K4BeAsP (R3m) by r²SCAN => conduction-band effective mass 0.31 mₑ
Ba2Lu2O5 (Ima2), (100) biaxial strain, ε = +0.75% by r²SCAN => conduction-band effective mass 0.52 mₑ
C2P2O6Te2 (C2/c), at 6 GPa by r2SCAN+D3(BJ) => conduction-band effective mass 0.64 mₑ
NaSbV4O12 (P-1), (001) biaxial strain, ε = +3% by GGA-PBEsol => conduction-band effective mass 3.04 mₑ
Se2S (P1), (001) biaxial strain, ε = -3.6% by DFT-LDA => conduction-band effective mass 0.39 mₑ
Pb3SeTe2 (P-3m1) by GGA-PBEsol => conduction-band effective mass 0.12 mₑ
C14H18Br2At2N2 (P-1) by r2SCAN+D4 (remark: doubtful) => conduction-band effective mass 4.61 mₑ
ordered RuAsTe0.5Se0.5 (P-1) by r²SCAN => conduction-band effective mass 0.83 mₑ
C6H6In2F2Se4 (P-1), at 1 GPa by r2SCAN+D3(BJ)-ATM+SOC => conduction-band effective mass 0.70 mₑ
LaAuSe2 (Pnnm) by vdW-DF => conduction-band effective mass 0.52 mₑ
KAlSiO4 (I-4), (001) biaxial strain, ε = -0.5% by mBEEF => conduction-band effective mass 0.54 mₑ
CaPbSeS (P4mm) by DFT-LDA => conduction-band effective mass 0.12 mₑ
RbGaHf2O6 (P4/mmm) by GGA-PBEsol => conduction-band effective mass 0.44 mₑ
ZnAc2O4 (I4/mmm), (001) biaxial strain, ε = +1% by GGA-PBEsol => conduction-band effective mass 0.49 mₑ
Na2TlAsO4 (I-42m), constrained to the Na2TlPO4 lattice by GGA-PBEsol => conduction-band effective mass 0.71 mₑ
C6H2B2Cl2S4 (P-1) by PBEsol+D3(BJ) (remark: doubtful) => conduction-band effective mass 2.94 mₑ
Cs2LiNF6 (Fm-3m), at a pressure of 3 GPa by EV93 => conduction-band effective mass 1.99 mₑ
Pb4SnSe3Te2 (R-3m) by DFT-LDA (remark: doubtful: the gap is so narrow that the bands may be inverted) => conduction-band effective mass 0.10 mₑ
ordered Mg0.2Hg0.8S0.8Se0.2 (Imm2) by r²SCAN (remark: doubtful: the gap is so narrow that the bands may be inverted) => conduction-band effective mass 0.04 mₑ
CsRbPtC2 (P3m1) by MS0 => conduction-band effective mass 0.32 mₑ
RbK4AuAs2 (R-3m) by HSE => conduction-band effective mass 0.22 mₑ
Li2SrGeS3Se (Cm) by HSE => conduction-band effective mass 0.41 mₑ
LiAg2TaSe4 (I-4) by GLLB-SC (remark: doubtful) => conduction-band effective mass 0.71 mₑ
LiIn5S4Se4 (P-42m) by OFR2 => conduction-band effective mass 0.17 mₑ